[PET-MAD-S 1.6+D3(BJ) (machine-learned potential)] Ruddlesden-Popper Sr2TiO4 [I4/mmm], +1.5% biaxial strain in the (100) plane, other dimensions held: strain energy per atom = 6.034 meV atom⁻¹, average of the two in-plane principal stresses (tension taken as positive) = 4.606 GPa
[DFT (PBE)] bismuth ferrite [R3c], (0001) in-plane biaxial strain of +1%, no out-of-plane cell relaxation (remark: not the ground state; doubtful): strain energy per atom = 1.989 meV atom⁻¹, average of the two in-plane principal stresses (tension taken as positive) = 1.681 GPa
[PET-OMAD-S (machine-learned potential)] MgCdSSe [Pmm2], (001) in-plane biaxial strain of -3%, no out-of-plane cell relaxation: strain energy per atom = 17.10 meV atom⁻¹, average of the two in-plane principal stresses (tension taken as positive) = -3.851 GPa
[DFT (r2SCAN)] TiV₂NbSi₈ [Pmm2], (001) in-plane biaxial strain of +2%, no out-of-plane cell relaxation (remark: doubtful): strain energy per atom = 13.78 meV atom⁻¹
[SevenNet-0 (machine-learned potential)] GaAlN₂ [P3m1], biaxially strained by +2% in the (112̄0) plane: strain energy per atom = 9.613 meV atom⁻¹, average of the two in-plane principal stresses (tension taken as positive) = 6.832 GPa
[rev-vdW-DF2] In2AlPAs2 [Imm2], +1.5% shear strain between [010] and [001]: strain energy per atom = 0.750 meV atom⁻¹, τ_shear = 0.611 GPa
[SevenNet-l3i5 (machine-learned potential)] LaPd2Ge2 [I4/mmm], -4.5% uniaxial strain along [001]: strain energy per atom = 6.694 meV atom⁻¹, uniaxial stress σ (positive in tension) = -2.366 GPa
[PET-OMAD-S (machine-learned potential)] Ba₄BiAs [Cmcm], biaxially strained by +1.5% in the (100) plane: strain energy per atom = 3.391 meV atom⁻¹, average of the two in-plane principal stresses (tension taken as positive) = 0.881 GPa